First-principles data

formula, symmetry, case, method, remark, result
orthorhombic GeNbCSn, Pmm2, -, optB88-vdW, -, volume per atom 20.6 A^3/atom
trigonal HfSSe, P3m1, -, WC, -, theoretical energy band gap 0.51 eV
GaAl2N3, Cm, Cm order with 44% unlike pairs, PET-OMAD-S (machine-learned potential), -, heat of formation -1.20 eV per atom
trigonal PtSeS, P-3m1, -, r²SCAN, doubtful, density of states within about 0.2 eV of the Fermi energy 0.117 states/eV per atom
tetragonal NaLaRu2O6, I-42m, -, SevenNet-0 (machine-learned potential), -, volume per atom 12.0 A^3/atom
monoclinic Pt4SiGe3, Pm, -, LDA, -, density of states within about 0.2 eV of the Fermi energy 0.242 states/eV per atom
trigonal VSi3C4, P3m1, -, GFN1-xTB (tight binding), -, volume per atom 11.1 A^3/atom
orthorhombic TaNb2Co8Ni, Pmm2, -, PBEsol, doubtful, density of states within about 0.4 eV of the Fermi energy 0.903 states/eV per atom; spin polarisation in the vicinity of the Fermi level -32.43 %